Calculated properties

barium calcium cadmium bromide (BaCaCdBr$_{6}$) (P$\bar{3}$1c, No. 163) by r2SCAN + spin-orbit coupling => E$_{g}$ (r2SCAN+SOC) 4.13 eV
Y$_{2}$PoO$_{2}$ (I4/mmm, No. 139) by r2SCAN shifted to the HSE06 gap + spin-orbit coupling => long-wavelength limit of the optical refractive index n$_{∞}$ 2.73, optical permittivity ε$_{opt}$ 7.45, n at 589 nm 3.03, zero-frequency electronic birefringence Δn(0) 0.378, double refraction for 589 nm light 0.568, E$_{onset}$ (direct absorption, α = 1/μm) 1.72 eV